First-principles data

InGaZnO4 (amorphous, low density, 4.75 g/cm³), Ga atom (bonded to 4 O; 3.08 Å from the defect) at an O vacancy (charge +2; the missing O was bonded to 2 In, 1 Ga and 1 Zn; nearest metals Ga at 2.1 Å, In at 2.2 Å, In at 2.7 Å, Zn at 2.9 Å and Ga at 3.1 Å)
functional: HSE06 on r2SCAN geometries
remark: such values missed their lab check; a learned potential made the glass; includes a lasting rearrangement of the glass
NQCC C_Q for Ga-71: 23.6 MHz